DFT results

crystal; space group; method; result; expt.
lithium orthosilicate (Li4SiO4); I-42m; r²SCAN; net magnetic moment 0.00 μB/atom; -
SrGeN2; P21/c; r²SCAN; volume 15.2 Å³/atom; -
Ca(BH4)2; P3121; DD-r²SCANH; calculated band gap 10.63 eV; -
ordered K0.2Na0.8Cl; I4/mmm; r²SCAN+rVV10; volume 23.7 Å³/atom; -
Ir3HoB; Pm-3m; PBE; formation energy -0.66 eV/atom; -
chalcopyrite MgSiN2; I-42d; r²SCAN; "density 3.16 g/cm³; energy above competing phases 33 meV/atom; cohesive energy 5.33 eV/atom"; MgSiN2 (Pna21): density 3140 kg/m³, or 3.14 g/cm³ (ceramic, 300 K)
thallium bismuth selenide (TlBiSe2); R-3m; optB86b-vdW; volume 29.7 Å³/atom; -
Be5K2H12; P-4; r²SCAN; net magnetic moment 0.00 μB/atom; -